r²SCAN+rVV10 run on BaCo2Ga5 (Immm), (100) surface, 4.0 Å film finished: calculated band gap Eg = 0.00 eV